- Si(100)-(2×1), with one Br on each dimer atom, etch step (*Si)2(*SiBr)SiBr + Br(g) → (*Si)(*SiBr)SiBr2 + *Si• (Br• breaking the Si-Si back bond), 1.18 nm² cell: HSE06-D3(BJ)//r²SCAN+rVV10 with a ωB97M-V cluster correction (remark: not checked against measurements; without the halogen atom's spin-orbit coupling) adsorption energy before reaction (negative if bound) -0.25 eV